trimethylsiloxy-functionalized α-cristobalite SiO2(101) (2.4 OSiMe3 and 2.4 OH per nm²) with adsorbed H2O2, non-dissociative adsorption, θ = 0.61 nm⁻² / r²SCAN+rVV10 (remark: not checked against measurements; one of several forms of this termination; at best metastable, as a reacted form is lower in r2SCAN+rVV10) / adsorption energy (negative if bound) -0.83 eV
a regular O atom near the interface of amorphous HfO2 on amorphous InGa3Zn2O8, 2.0 Å into the amorphous HfO2 from interface 2, total charge +1, reaction: O-H → H on another O, sought towards the channel's middle / HSE06 + transition-state theory with a kT/h prefactor (remark: one path at one site in one model; not checked against measurements) / log10 of the zero-point-corrected forward rate per second (at 125 °C) 1.0 / log10 of the zero-point-corrected forward rate per second (at 400 °C) 6.1 / log10 of the zero-point-corrected reverse rate per second (at 125 °C) 7.9 / log10 of the zero-point-corrected reverse rate per second (at 400 °C) 10.2
decomposition of surface-bound CHCO to surface-bound CHC and oxygen adatom on W(110) / harmonic transition-state theory on rev-vdW-DF2 (remark: this method missed its lab check on barriers) / log10 of the forward rate constant in s⁻¹ (200 °C) 5.1 / log10 of the forward rate constant in s⁻¹ (300 °C) 6.5 / log10 of the forward rate constant in s⁻¹ (400 °C) 7.4 / log10 of the backward rate constant in s⁻¹ (300 °C, per site at unit coverages) -11.5
gas-phase reaction AlMe2(NHMe) → AlHMe2 + HN=CH2 / PBE0-D3(BJ) (remark: not checked against measurements; the saddle lies below the separated products) / activation enthalpy at 298 K (one step) 161.6 kJ/mol / activation entropy at 298 K and 1 bar (one step) -18 J/(mol K)
beta-Si3N4, Si-on-N antisite, N site type: 3 × Si at mean 1.73 Å, spin polarization 0 μB at q = +1 and 1 μB at q = 0 / HISS (remark: one charge is never the lowest (negative U); such values missed their lab check) / relaxation energy (charge +1, from the geometry of charge 0) 1.39 eV / Huang Rhys factor (charge +1, from the geometry of charge 0) 23 / effective phonon energy (charge +1, along the +1/0 configuration coordinate) 56 meV / relaxation energy (charge 0, from the geometry of charge +1) 1.53 eV / Huang Rhys factor (charge 0, from the geometry of charge +1) 44 / effective phonon energy (charge 0, along the +1/0 configuration coordinate) 31 meV
gas-phase dissociative electron attachment e⁻ + AsCl2(NEt2) → AsCl(NEt2) + Cl⁻ / r²SCAN-D4//ωB97X-D3(BJ) (remark: not checked against measurements) / thermochemical threshold energy at 0 K -0.27 eV
gaseous Ga(EtCp), name: (ethylcyclopentadienyl)gallium / binary-encounter-Bethe (BEB) theory on Hartree-Fock orbitals with an ωB97M-V threshold (remark: not checked against measurements) / electron-impact ionization rate coefficient (Maxwellian electrons, kT = 2 eV) 1e-15 m³/s / electron-impact ionization rate coefficient (Maxwellian electrons, kT = 3 eV) 6.2e-15 m³/s / electron-impact ionization rate coefficient (Maxwellian electrons, kT = 5 eV) 3.2e-14 m³/s / electron-impact ionization rate coefficient (Maxwellian electrons, kT = 10 eV) 1.5e-13 m³/s
a-In-Ga-Zn-O (In:Ga:Zn = 2:1:2) containing an H_i defect, Ga–H–Ga bridge in charge state -1, bonds of 1.55 and 1.92 Å, min. H···O separation 2.23 Å / DFT (r2SCAN) (remark: a learned potential made the glass; this method's wavenumbers just missed their lab check) / highest harmonic wavenumber of H 1993 cm-1 / Bader charge of H -0.41 e
wurtzite BeO in P6_3mc, No. 186, Mo at an interstitial site / hybrid DFT (HSE06) (remark: the guest may have taken a host atom's site) / distance from the Mo atom to its nearest neighbour, O (charge +5) 1.69 Å / distance from the Mo atom to its nearest neighbour, O (charge +4) 1.83 Å
Br-covered Cu(111) at a coverage of 6.1 Br atoms/nm², starting from the clean surface, simulation cell with a 0.66 nm² cross-section parallel to the surface / rev-vdW-DF2//r²SCAN+rVV10 (remark: r2SCAN+rVV10 missed its lab check on level shifts) / work function 5.17 eV / change in work function from the unmodified surface 0.11 eV
a free-standing (011) film of 8 cation layers cut from polar orthorhombic (Pca21) HfO2, polar axis c, at -3% biaxial strain, bare / one-shot HSE06 on r²SCAN+rVV10 orbitals and geometries (remark: not checked against measurements; it may have no barrier to the lower form; only metastable; the k-mesh can miss a band edge) / electron affinity (from the bulk band edge, polarization's positive face) 1.16 eV / electron affinity (from the bulk band edge, polarization's negative face) 2.68 eV
the gas-phase reaction GaHF2 → GaF2 + H / ωB97M-V//PBE0-D3(BJ) (remark: not checked against measurements) / bond dissociation enthalpy at 298 K 334.8 kJ/mol / Gibbs energy of reaction at 298 K and 1 bar 300 kJ/mol / Gibbs energy of reaction at 500 K and 1 bar 276 kJ/mol / Gibbs energy of reaction at 700 K and 1 bar 252 kJ/mol